FeO$_{3}$Tl (R$\bar{3}$, #148) was studied in AK13, where its largest spin moment on one atom equals 2.418 μB.
BaO$_{4}$PtRb$_{2}$ (I$\bar{4}$m2, #119) was studied in OFR2 (remark: doubtful: a missing or small moment may come from starting with too little spin, or none), where its formation energy equals -1.47 eV/atom.
B$_{6}$Bi$_{3}$PSb$_{2}$ (P3m1, #156) was studied in PET-OMat-S (machine-learned potential), where its shear modulus (Hill average) equals 67.03 GPa, its Young's modulus (Hill average) equals 161.9 GPa, its elastic constant C11 equals 187.0 GPa, its elastic constant C12 equals 48.42 GPa, its elastic constant C13 equals 37.19 GPa and its elastic constant C33 equals 210.8 GPa.
TiMo3 (R-3m) was studied in EAM (force field), where its volume equals 16.0 Å³/atom.
Within PBEsol, ordered Sn$_{1.25}$Si$_{0.75}$Pb (P3m1, #156) (at a pressure of 0.5 GPa) is found to have a density of states within about 0.4 eV of the Fermi level of 0.250 states/eV per atom.
Al$_{4}$Mo (I4/m, #87) was studied in mBEEF, where its volume equals 15.0 Å³/atom.
Cu$_{2}$GeMgTe$_{4}$ (I$\bar{4}$, #82) was studied in LDA, where its computed band gap equals 0.00 eV.
Cd$_{6}$S$_{2}$SeTe$_{3}$ (Cm, #8) ((001) in-plane biaxial strain of -2%) was studied in mTASK, where its hole mass (harmonic mean over directions) equals 0.340 m_e.
Within PBEsol, CdCu$_{4}$HgI$_{8}$ (Amm2, #38) is found to have a volume of 31.7 Å³/atom.
ordered Mg$_{0.8}$Zn$_{0.2}$Se (R$\bar{3}$m, #166) was studied in SevenNet-l3i5 (machine-learned potential), where its volume equals 20.6 Å³/atom.
Within HSE06, Ga$_{4}$LaRhSi$_{2}$ (P4/mmm, #123) (remark: without LO-TO splitting) is found to have a highest zone-center phonon frequency of 461 cm-1.
As$_{4}$BeGe$_{2}$Hg (I$\bar{4}$2m, #121) was studied in PBEsol, where its volume equals 22.2 Å³/atom.